DFT results

At the hybrid DFT (HSE06) level, Ga vacancy near the interface of coherently strained Al0.25Ga0.75N on GaN(0001) (1.6 Å into GaN from interface 2, N-face GaN (000-1) / Al0.25Ga0.75N, 4-fold N coordination) (remark: one site in one model; the defect moves or rebonds away from this site) shows a net spin polarization N↑ − N↓ in charge state +3 of 0.00 Bohr magnetons and a R_min(N-N) across the vacancy (charge +3) of 1.26 Å.
At the hybrid DFT (HSE06) level, defect complex of N_O and H near the interface of amorphous SiO2 on amorphous InGaZnO4 (a-InGaZnO4 side of interface 2, d = 1.1 Å) (remark: one site in one model; the passivant doesn't stay bonded at the defect; the defect moves or rebonds away from this site; its depth differs with its charge) shows a net spin polarization N↑ − N↓ in charge state +4 of 0.00 Bohr magnetons.
At the hybrid DFT (HSE06) level, an O vacancy with added H near the Al2O3/As-terminated In0.5Ga0.5As(001) interface (depth 1.0 Å into a-Al2O3 above interface 1, the upper In0.5Ga0.5As(001) face with As termination) (remark: one site in one model) shows a net spin polarization N↑ − N↓ in charge state -1 of 0.00 Bohr magnetons, a distance from the H atom to its nearest bonded neighbor, Al, in the -1 charge state of 1.575 Å and an IAO-based partial atomic charge on H at total charge -1 of -0.24 e.
According to hybrid DFT (HSE06), a C vacancy near the interface of SiO2 on the (11-20) face of 4H-SiC (0.7 Å past interface 1 into 4H-SiC, position bonded to 4 silicon atoms) (remark: one site in one model) has a net spin polarization N↑ − N↓ in charge state -2 of 0.00 Bohr magnetons and a R_min(Si-Si) across the vacancy (charge -2) of 2.37 Å.
According to hybrid DFT (HSE06), interstitial N atom in the vicinity of the SiO2/Si3N4 interface (5.9 Å from interface 1 in a-Si3N4, bonded to 3 Si for q = +1 and to 3 Si for q = -1) (remark: one site in one model; the defect moves or rebonds away from this site) has a net spin polarization N↑ − N↓ in charge state +1 of 0.00 Bohr magnetons, a distance from the N atom to its nearest bonded neighbor, Si, in the +1 charge state of 1.681 Å and an IAO-based partial atomic charge on N at total charge +1 of -1.09 e.
According to hybrid DFT (HSE06), O vacancy with added S near the amorphous HfO2/amorphous SiO2 interface (a-HfO2 side of interface 1, d = 0.3 Å) (remark: one site in one model) has a net spin polarization N↑ − N↓ in charge state -1 of 1 Bohr magnetons, a distance from the S atom to its nearest bonded neighbor, Si, in the -1 charge state of 2.053 Å, an IAO-based partial atomic charge on S at total charge -1 of -0.53 e and a highest Hirshfeld atomic spin density, on Hf, q = -1 of 0.47 Bohr magnetons.
According to hybrid DFT (HSE06), Au on Si's site near the interface of pseudomorphic Si0.75Ge0.25 on Si(001) (2.0 Å into the Si from interface 1, at a site bonded to 4 Si) (remark: one site in one model) has a net spin polarization N↑ − N↓ in charge state -2 of 1 Bohr magnetons, a distance from the Au atom to its nearest bonded neighbor, Si, in the -2 charge state of 2.373 Å, an IAO-based partial atomic charge on Au at total charge -2 of 0.63 e and a highest Hirshfeld atomic spin density, on Au, q = -2 of 0.20 Bohr magnetons.
According to hybrid DFT (HSE06), oxygen vacancy near the a-La2O3/a-SiO2 interface (4.9 Å deep in the a-La2O3 layer measured from interface 2, bonded to 4 La) (remark: one site in one model) has a net spin polarization N↑ − N↓ in charge state +1 of 1 Bohr magnetons, a R_min(La-La) across the vacancy (charge +1) of 3.71 Å and a highest Hirshfeld atomic spin density, on La, q = +1 of 0.26 Bohr magnetons.
According to HSE06+D3(BJ), S on O's site near the interface of amorphous HfO2 on monolayer MoS2 (1.2 Å into the amorphous HfO2 from interface 1, at a site bonded to 3 Hf) (remark: one site in one model) has a net spin polarization N↑ − N↓ in charge state 0 of 0.00 Bohr magnetons, a distance from the S atom to its nearest bonded neighbor, Hf, in the 0 charge state of 2.509 Å and an IAO-based partial atomic charge on S at total charge 0 of -0.58 e.
According to hybrid DFT (HSE06), an O vacancy near the interface of ZrO2/SiO2 on Si(001) (amorphous SiO2 at its second interface with ZrO2 (interface 3), 0.1 Å into the SiO2, Zr coordination 3) (remark: one site in one model) has a net spin polarization N↑ − N↓ in charge state +1 of 1 Bohr magnetons, a R_min(Zr-Zr) across the vacancy (charge +1) of 3.24 Å and a highest Hirshfeld atomic spin density, on Zr, q = +1 of 0.54 Bohr magnetons.
According to hybrid DFT (HSE06), interstitial H near the monoclinic ZrO2(001)/amorphous SiO2 interface (distance to interface 2 = 6.8 Å, in a-SiO2, CN(O) = 1 at q = +1, CN(Si) = 1 at q = -1) (remark: one site in one model) has a net spin polarization N↑ − N↓ in charge state 0 of 1 Bohr magnetons, an IAO-based partial atomic charge on H at total charge 0 of 0.01 e and a highest Hirshfeld atomic spin density, on H, q = 0 of 0.81 Bohr magnetons.
According to r2SCAN+rVV10, one F atom on suspended graphene containing a double vacancy with its 4 rim C atoms replaced by O (at the penetration transition state) (remark: the spin state depends on the k-mesh) has a total magnetization of 0.80 Bohr magnetons.
According to hybrid DFT (HSE06), an O vacancy near the interface of Hf0.5Zr0.5O2/SiO2 on Si(001) (1.0 Å into the amorphous SiO2 from interface 4, the lower (001) face of Si against SiO2, at a site bonded to 2 Si) (remark: one site in one model) has a net spin polarization N↑ − N↓ in charge state +1 of 1 Bohr magnetons, a R_min(Si-Si) across the vacancy (charge +1) of 3.64 Å and a highest Hirshfeld atomic spin density, on Si, q = +1 of 0.54 Bohr magnetons.
At the hybrid DFT (HSE06) level, oxygen interstitial near the heterointerface of an amorphous ZrO2 film on amorphous Al2O3 (in amorphous ZrO2, 2.7 Å away from interface 1, relaxed coordination 1 × Al + 1 × O in charge state +2 and 3 × Al in charge state -2) (remark: one site in one model; the defect moves or rebonds away from this site; its depth differs with its charge) shows a net spin polarization N↑ − N↓ in charge state +2 of 0.00 Bohr magnetons, a nearest-neighbor distance of the O atom, to O, charge state +2 of 1.364 Å and an IAO-based partial atomic charge on O at total charge +2 of -0.41 e.
According to hybrid DFT (HSE06), oxygen interstitial near the heterointerface of an amorphous Al2O3 film on amorphous In3GaZn2O8 (located 2.4 Å from interface 1 within a-In3GaZn2O8, at q = +2 bonded to 2 Ga + 1 O, at q = -2 bonded to 2 Ga + 1 Zn) (remark: one site in one model; its depth differs with its charge) has a net spin polarization N↑ − N↓ in charge state -2 of 0.00 Bohr magnetons, a distance from the O atom to its nearest bonded neighbor, Ga, in the -2 charge state of 1.836 Å and an IAO-based partial atomic charge on O at total charge -2 of -0.93 e.
At the hybrid DFT (HSE06) level, H-decorated Au_Si near the (001) Si–Si4O5N2 interface (3.4 Å on the silicon side of interface no. 1) (remark: one site in one model) shows a net spin polarization N↑ − N↓ in charge state +1 of 1 Bohr magnetons and a highest Hirshfeld atomic spin density, on Si, q = +1 of 0.20 Bohr magnetons.